First-principles data

formula, symmetry, theory, result
LuNiGa, Imm2, r²SCAN, density 9.85 g/cm³; energy above competing phases 48 meV/atom; cohesive energy 4.57 eV/atom; states at Fermi level 0.64 per eV per atom
Co2Sc3F15, Pmm2, r²SCAN+U, density 2.80 g/cm³; energy above competing phases 25 meV/atom